| crystal | space group | functional | remark | highest-frequency Γ mode without LO–TO splitting [1/cm] |
|---|---|---|---|---|
| AgCd$_5$ | P-6m2, no. 187 | PBEsol | without LO-TO splitting | 161 |